Calculated properties

| compound | symmetry | case | theory | remark | result |
|---|---|---|---|---|---|
| (101) surface of α-cristobalite SiO2 with 4.9 Q³ silanols per nm² | - | reaction O-H* + SiCl4 + MeNH2 → O-SiCl3* + MeNH2·HCl (first ligand exchange), simulation cell of area 1.63 nm² | HSE06-D3(BJ)//r²SCAN+rVV10 | - | theoretical E_LUMO − E_HOMO of the thin slab before the step (surface states counted) 7.75 eV; highest occupied level of the slab relative to the vacuum level before the reaction -9.19 eV; lowest unoccupied eigenvalue of the slab prior to the step (E_vac = 0) -1.44 eV; theoretical E_gap (thin slab, incl. surface states, after reaction, any gas product removed) 7.53 eV; E_HOMO − E_vac of the slab after the reaction step with any gaseous product removed -8.99 eV; vacuum-referenced LUMO level of the slab after the step and desorption of any gaseous product -1.46 eV |
| RuSi | Pm-3m, no. 221 | free-standing (110) slab, 1.86 nm thick,, 9-monolayer film, J ∥ [1-10], 300 K | PBEsol + non-self-consistent spin-orbit coupling on rescaled r²SCAN geometries | not checked against measurements | width-normalized ballistic conductance 9.97 G₀/nm; area-normalized ballistic conductance 0.417 ×10¹⁵ S/m²; ballistic conductance per unit area relative to bulk 0.968; ratio of electrical conductivity to that of the bulk for a common constant relaxation time 0.662 |
| CuYP2Se6 monolayer with the CuInP2S6 prototype structure | - | in a form with the mobile ion in the middle plane, moved towards the other metal, on the polar form's lattice | r²SCAN+rVV10 | not checked against measurements | energy relative to the polar phase -3.58 meV per 10-atom cell |
| amorphous Si3N4 surface terminated with 4.3 NH2 and 4.3 NH per nm² | - | etch step (*N)2(*NH)SiF + HCl(g) → (*N)(*NH)SiClF + *NH (HCl breaking the Si-N back bond (to *N)), at the Si atom initially bonded to one F (1.61 Å) and three N (1.70, 1.78, 1.82 Å), 1.78 Å bond cleaved, 1.16 nm² surface cell | RPBE//r²SCAN+rVV10 | r2SCAN+rVV10 missed its lab check on barriers; a higher saddle may lie on the way; a proton is already shared or passed in the adsorbed state; its edge-sharing tetrahedra may be unusually reactive; one patch of a glass that a learned potential made; one site of one small amorphous model; the saddle covers only part of the step; the surface is metastable, as it has a lower form | activation barrier relative to the adsorbed reactants 1.41 eV |
| CW | P-6m2, no. 187 | random substitution of carbon by fluorine, 11.8 defects per 100 lattice sites, i.e. 24% of the C sublattice | LDA on PBEsol geometries | many defects may have changed form on relaxing | electronic density of states at the Fermi energy, N(EF) 0.31 states/(eV atom) |
| amorphous multicomponent oxide with In, Ga and Zn cations in a mole ratio of 1:1:4 | - | Zn atom (bonded to 4 O at 1.91 to 2.06 Å), defect-free quenched configuration #5 | r²SCAN with semicore states | such values missed their lab check; a learned potential made the glass | ⁶⁷Zn quadrupolar coupling constant C_Q -22.2 MHz |
| the aqueous equilibrium [Ge(OH)6]²⁻ + C6H6O ⇌ [Ge(C6H5O)(OH)5]²⁻ + H2O | - | ligand, in any protonation state: phenolate | ωB97M-V/SMD//B3LYP-D4 with no outer waters | not checked against measurements, and ωB97M-V/SMD's mean absolute error on binding constants is 9.3 log units | log10(Keq) at T = 25 °C 0.6; ΔG° of reaction at 25 °C -3.5 kJ mol⁻¹ |
| TaN | P-6m2 | Ca migration by the vacancy mechanism, on Ta's site, paired with a vacancy of Ta | r2SCAN | not checked against measurements; a structure wasn't relaxed in its final electronic state; activation energies built on it missed their lab check | in-plane migration barrier, (001) plane 3.99 eV; upper bound on the migration barrier for three-dimensional diffusion 4.42 eV; highest transition-state energy among the impurity hops, referenced to the ground-state impurity–vacancy complex 1.10 eV |
| Ru | P63/mmc, no. 194 | free-standing (10-10) slab, 1.17 nm thick,, ordered chlorine adlayer of 8.7 atoms per nm² on top of a slab of 10 atomic layers, each face cut at a plane of ruthenium 0.78 Å above the next plane | RPBE on rescaled r²SCAN geometries | not checked against measurements; the adsorbed atoms are so close that they probably repel and overlap | E_ads per Cl atom (vs. ½ Cl2, negative = exothermic, ZPE excluded) -1.29 eV |
| amorphous multicomponent oxide with In, Ga and Zn cations in a mole ratio of 1:3:6 | - | Ga atom (with a share of the trapped electrons; neighbours O at 1.84, 1.87 and 1.90 Å; nearest metal In at 2.63 Å; 1.93 Å from the defect) at an O vacancy (charge 0; the missing O was bonded to 1 In, 1 Ga and 2 Zn; nearest metals In at 1.6 Å, Ga at 1.9 Å, Zn at 2.1 Å, Zn at 2.1 Å and Zn at 3.5 Å) | r2SCAN | such values missed their lab check; a learned potential made the glass | NQCC C_Q for Ga-71 14.7 MHz; ηQ 0.66 |
| amorphous In-Zn oxide (In:Zn = 1:5) | - | O atom (bonded to 4 Zn; 3.95 Å from the defect) at an O vacancy (charge +2; the missing O was bonded to 2 In and 2 Zn; nearest metals Zn at 2.3 Å, Zn at 2.4 Å, In at 2.4 Å, In at 2.7 Å and Zn at 2.9 Å) | HSE06 on r²SCAN geometries | such values missed their lab check; a learned potential made the glass | ¹⁷O quadrupolar coupling constant C_Q -1.98 MHz |
| diamond(100)-2×1 with two H per surface dimer, one on each atom | - | etch step (*C)2(*CH)CH → the surface without it + CH2(g) (CH2 leaving, with its neighbour's H), cell area 1.01 nm² | r²SCAN+rVV10 | this method missed its lab check on desorption; for the first to leave a perfect terrace; its electronic state is in doubt; other bonds change too | E_rxn to the isolated products 10.44 eV |
| Ti3SiC2 | P63/mmc | K on Si's site | r2SCAN | not checked against measurements | K impurity formation energy, referenced to bulk K and bulk Si 4.53 eV |
| amorphous In-Ga mixed oxide with a molar In-to-Ga ratio of 1:2 | - | Ga atom (bonded to 4 O at 1.82 to 1.90 Å), defect-free quenched configuration #3 | r²SCAN with semicore states | such values missed their lab check; a learned potential made the glass | NQCC C_Q for Ga-71 12.1 MHz |
| gaseous AlH2(SMe) | - | name: dihydrido(methanethiolato)aluminium | binary-encounter-Bethe (BEB) theory on G0W0 levels//ωB97X-D3(BJ) | not checked against measurements | electron-impact TICS at 70 eV 11.2 Å²; electron-impact TICS at 100 eV 10.4 Å²; electron-impact TICS at 200 eV 7.73 Å²; electron-impact TICS at 500 eV 4.31 Å²; electron-impact TICS at 1000 eV 2.55 Å² |
| an O vacancy with added 2 F near the interface of SiO2 on the polar faces of 4H-SiC | - | 2.6 Å into the amorphous SiO2 from interface 1, the Si face, (0001), of 4H-SiC against SiO2 | HSE06 | one site in one model; not checked against measurements | ΔEr for passivation at EF = (Ec + Ev)/2 of 4H-SiC (atoms exchanged with F2 molecules, negative = exothermic) -8.53 eV; passivation reaction energy (negative if exothermic) from 2 HF, releasing H2 (Fermi level at mid-gap of 4H-SiC) -2.72 eV |
| transition structure for forming W(CH2)(CH3)5 and H2O from W(CH3)6 and OH by gas-phase abstraction | - | S = 1/2 pathway | ωB97X-D3(BJ) | - | distance between the C and H atoms of the bond being broken 1.16 angstrom; Mayer bond order (MBO) of the C–H bond being broken 0.77; O-H distance (forming bond) 1.53 angstrom; Mayer bond order (MBO) of the O–H bond being formed 0.21 |
| the reaction Ir(acac)(CO)2* → Ir(CH3C(O)CC(CH3)O)(CO)2* + H* on Ir(111) precovered with 11.2 Al per nm² | - | 1.61 nm² cell, acac: acetylacetonate | harmonic transition-state theory on rev-vdW-DF2 | this method missed its lab check on clean surfaces' barriers; the surface itself rearranges; a bond is so stretched that an adsorbate may be little more than its pieces; the layer rearranges into a higher form than its reference, and a lower one may exist; it may split as it lands; the barrier may be far too high, as the path may not begin at the reactant's lowest pose; the search may have missed a lower arrangement of the layer; the barrier may be too low, as DFT didn't follow the whole path; may be too fast, as any rise to the separated fragments isn't counted | log10(k1/s⁻¹), forward step, T = 200 °C 0.7; log10(k1/s⁻¹), forward step, T = 300 °C 2.8; log10(k1/s⁻¹), forward step, T = 400 °C 4.2 |
| polar orthorhombic (Pca21) Hf0.5Zr0.5O2 with Zn on 3.12% of the cation sites and compensating vacancies on 1.56% of the O sites | - | (001) film, +2% epitaxial strain, one Zr16Hf15ZnO63 SQS supercell | r²SCAN+rVV10 | - | mean bond distance of Zn to its bonded neighbours 2.084 angstrom |
| rutile TiO2 with 4 V for Ti and 1 Ti vacancy in 12 formula units | - | lowest arrangement found, stress-free, space group P1, the ideal rutile cell's axes a ≤ b, single domain at 0 K and fixed strain | LDA | the same calculation in r2SCAN+rVV10 missed its lab check; the cell is polar, so this may be a frozen ferroelectric's response; undoped rutile TiO2 comes out much too soft | mean zero-frequency dielectric permittivity ε(0) 103; static relative permittivity along the a axis 86.2; static dielectric constant along b 96.8; εc(0) 125 |
| reaction Hf(N(CH3)2)4* → Hf(CH3NCH2)(N(CH3)2)3* + H* on Si-terminated HfSi(210) (axes b < c < a) | - | - | harmonic transition-state theory on rev-vdW-DF2 | this method missed its lab check on barriers | log10(k1/s⁻¹), forward step, T = 200 °C 5.5; log10(k1/s⁻¹), forward step, T = 300 °C 6.8; log10(k1/s⁻¹), forward step, T = 400 °C 7.8; log10 of the reverse reaction rate per site in s⁻¹ at unit coverages and 300 °C 4.1; log10 of the reactive uptake coefficient per gas-surface collision at T = 300 °C 0.0 |
| amorphous In-Zn mixed oxide with a molar In-to-Zn ratio of 1:2 | - | Zn atom (neighbours O at 1.90, 1.91 and 1.93 Å; nearest metal Zn at 2.97 Å; 2.21 Å from the defect) at an O vacancy (charge +2; the missing O was bonded to 3 In and 1 Zn; nearest metals In at 2.2 Å, Zn at 2.2 Å, In at 2.5 Å, In at 2.5 Å and Zn at 3.2 Å) | r²SCAN ΔSCF | not checked against measurements; a learned potential made the glass; includes a lasting rearrangement of the glass; without the cell's charged background, about 0.2 eV higher per unit of positive charge | XPS chemical shift ΔEb of the Zn 2p level relative to its mean in the defect-free film 0.68 eV |
| clean C54-TiSi2(001) slab | - | Al atom (in C2H6Al; bonded to 2 C, and to 2 Si and 2 Ti of the surface) of reacted AlHMe2 (split into C2H6Al (on Si and Ti) and H (on Si and Ti)), surface coverage 0.64 nm⁻² | PBEsol ΔSCF on r²SCAN+rVV10 geometries | not checked against measurements; the thin slab distorts; the surface is metastable, as it has a lower form; other products may be lower | core-level Al 2p3/2 binding-energy shift (relative to Al bonded to H and 2 C in gaseous AlHMe2, after adding the adsorbate-free surface's work function) -3.31 eV |
| amorphous TiO2 | - | reaction Ti-O + H2S → Ti-SH + H-O of one molecule with one Ti-O bond, at one 1.94 Å bond picked as typical, with the attacked Ti bonded to 6 O, and the leaving O to 3 Ti at angles of 113° and 134° to the bond | r²SCAN on r²SCAN+rVV10 geometries | the same calculation in r2SCAN+rVV10 missed its lab check on reaction energies; a learned potential made the glass; other bonds change too; the search is unsure in glasses with a metal; the molecule splits at another bond first | energy of the product minus that of the free molecule plus the empty glass 2.10 eV |